crystal; case; functional; remark; result
amorphous HfO2 film surface with an areal OH density of 6.7/nm²; "reaction O-H* + Hf(NMe2)4 → O-Hf(NMe2)3* + HNMe2 (Hf(NMe2)4 = tetrakis(dimethylamido)hafnium) at a full inhibitor layer of imidazole (bound by imidazole + OH* → C3H3N2* + H2O; 3.3 per nm²), simulation cell cross-section 1.19 nm²"; HSE06-D3(BJ)//r2SCAN+rVV10; "not checked against measurements; one patch of a glass that a learned potential made"; "E_TS relative to the separated reactants -1.33 eV; ΔE_TS = E_TS(with inhibitor) − E_TS(without inhibitor), best site on each surface 0.72 eV; energy of the adsorbed products relative to the separated reactants -1.91 eV; energy of the separated products relative to the separated reactants -2.26 eV"
clean ruthenium (0001) surface; "reaction RuO4 → RuO4* (between the inhibitors) at a full inhibitor layer of butanoic acid (bound by nPrCOOH → C4H7O2* + ½ H2; 6.3 per nm²), simulation cell cross-section 1.57 nm²"; optB88-vdW//r2SCAN+rVV10; "not checked against measurements; the inhibitors move aside, over an unknown barrier; the top may be a constrained point on the way into the layer"; E_TS relative to the separated reactants 1.72 eV